First-principles data

Pt-Cu-Au compound Pt8Cu2Au (space group C2/m) by r²SCAN → unscreened Drude plasma energy 3.61 eV, minimum unscreened plasma energy over polarizations 3.25 eV, localized surface plasmon resonance quality factor −ε1/ε2 at 633 nm 0.83, solar absorptivity of the opaque material 25 %, visible transmittance T_vis at a film thickness of 10 nm 18 %, hyperbolic spectral bandwidth Δ(ħω) 0.00 eV
Ca-Zn-Al compound Ca5Zn4Al (space group P4/mmm) by r²SCAN → unscreened Drude plasma energy 5.72 eV, minimum unscreened plasma energy over polarizations 5.34 eV, ħω of the lowest plasmon 11.61 eV, localized surface plasmon resonance quality factor −ε1/ε2 at 633 nm 0.20, solar absorptivity of the opaque material 32 %, visible transmittance T_vis at a film thickness of 10 nm 35 %
Sc-Ir-Zn compound Sc5Ir6Zn (space group Immm) by r²SCAN → unscreened Drude plasma energy 4.99 eV, minimum unscreened plasma energy over polarizations 4.85 eV, ħω of the lowest plasmon 13.12 eV, localized surface plasmon resonance quality factor −ε1/ε2 at 633 nm 0.49, solar absorptivity of the opaque material 39 %, visible transmittance T_vis at a film thickness of 10 nm 36 %
Y-Zn-Ga compound YZn2Ga (space group P63/mmc) by r²SCAN → unscreened Drude plasma energy 3.07 eV, minimum unscreened plasma energy over polarizations 2.99 eV, ħω of the lowest plasmon 13.54 eV, solar absorptivity of the opaque material 41 %, visible transmittance T_vis at a film thickness of 10 nm 12 %, hyperbolic spectral bandwidth Δ(ħω) 0.00 eV
Ta-Nb-Pd compound Ta6NbPd (space group Cmmm) by r²SCAN → unscreened Drude plasma energy 4.57 eV, minimum unscreened plasma energy over polarizations 3.72 eV, ħω of the lowest plasmon 22.13 eV, localized surface plasmon resonance quality factor −ε1/ε2 at 633 nm 0.53, solar absorptivity of the opaque material 31 %, visible transmittance T_vis at a film thickness of 10 nm 20 %
Pd-Au-Sn compound Pd5Au6Sn (space group Immm) by r²SCAN → unscreened Drude plasma energy 5.25 eV, minimum unscreened plasma energy over polarizations 5.18 eV, localized surface plasmon resonance quality factor −ε1/ε2 at 633 nm 0.59, solar absorptivity of the opaque material 33 %, visible transmittance T_vis at a film thickness of 10 nm 30 %, hyperbolic spectral bandwidth Δ(ħω) 0.00 eV
magnesium zinc silicide (MgZnSi) (space group F-43m) by r²SCAN → unscreened Drude plasma energy 1.67 eV, ħω of the lowest plasmon 14.19 eV, solar absorptivity of the opaque material 52 %, visible transmittance T_vis at a film thickness of 10 nm 14 %, average interband contribution to Im(ε) in the 800–2500 nm range 0.66
Pt-Au-Zn compound Pt2Au3Zn4 (space group C2/m) by r²SCAN → unscreened Drude plasma energy 7.00 eV, minimum unscreened plasma energy over polarizations 6.14 eV, localized surface plasmon resonance quality factor −ε1/ε2 at 633 nm 0.92, solar absorptivity of the opaque material 29 %, visible transmittance T_vis at a film thickness of 10 nm 36 %, hyperbolic spectral bandwidth Δ(ħω) 0.00 eV
strontium calcium lanthanum sulfide (SrCaLa2S4) (space group P2/m) by r²SCAN+rVV10 → unscreened Drude plasma energy 3.90 eV, minimum unscreened plasma energy over polarizations 3.39 eV, ħω of the lowest plasmon 1.75 eV, above-plasmon transparency window width 0.00 eV, solar absorptivity of the opaque material 57 %, visible transmittance T_vis at a film thickness of 10 nm 81 %
iron iridium aluminum silicide (Fe4Ir2AlSi) (space group P-4m2) by r²SCAN → unscreened Drude plasma energy 4.81 eV, ħω of the lowest plasmon 20.60 eV, localized surface plasmon resonance quality factor −ε1/ε2 at 633 nm 0.02, solar absorptivity of the opaque material 43 %, visible transmittance T_vis at a film thickness of 10 nm 19 %, hyperbolic spectral bandwidth Δ(ħω) 0.00 eV
ZrCoNiAl (space group F-43m) by r²SCAN → unscreened Drude plasma energy 3.25 eV, ħω of the lowest plasmon 15.89 eV, solar absorptivity of the opaque material 52 %, visible transmittance T_vis at a film thickness of 10 nm 22 %, average interband contribution to Im(ε) in the 800–2500 nm range 15
Zr-Pd-In compound ZrPdIn (space group P63/mmc) by r²SCAN → unscreened Drude plasma energy 5.01 eV, minimum unscreened plasma energy over polarizations 3.00 eV, ħω of the lowest plasmon 12.85 eV, localized surface plasmon resonance quality factor −ε1/ε2 at 633 nm 0.16, solar absorptivity of the opaque material 41 %, visible transmittance T_vis at a film thickness of 10 nm 26 %
Sr-Ca-Ga-Al compound SrCaGa2Al2 (space group P-3m1) by r²SCAN → unscreened Drude plasma energy 2.53 eV, minimum unscreened plasma energy over polarizations 1.87 eV, ħω of the lowest plasmon 12.16 eV, localized surface plasmon resonance quality factor −ε1/ε2 at 633 nm 0.11, solar absorptivity of the opaque material 50 %, visible transmittance T_vis at a film thickness of 10 nm 35 %
C1 La3 Te2 (space group C2/c) by r²SCAN+rVV10 → unscreened Drude plasma energy 2.61 eV, minimum unscreened plasma energy over polarizations 2.22 eV, ħω of the lowest plasmon 1.04 eV, above-plasmon transparency window width 0.27 eV, solar absorptivity of the opaque material 68 %, visible transmittance T_vis at a film thickness of 10 nm 47 %
calcium nickel ruthenium silicide (Ca2NiRuSi2) (space group P-4m2) by r²SCAN → unscreened Drude plasma energy 3.53 eV, minimum unscreened plasma energy over polarizations 3.42 eV, ħω of the lowest plasmon 15.48 eV, localized surface plasmon resonance quality factor −ε1/ε2 at 633 nm 0.24, solar absorptivity of the opaque material 48 %, visible transmittance T_vis at a film thickness of 10 nm 35 %
TiZn4 (space group Imma) by r²SCAN → unscreened Drude plasma energy 3.76 eV, minimum unscreened plasma energy over polarizations 3.51 eV, ħω of the lowest plasmon 14.02 eV, localized surface plasmon resonance quality factor −ε1/ε2 at 633 nm 0.03, solar absorptivity of the opaque material 46 %, visible transmittance T_vis at a film thickness of 10 nm 30 %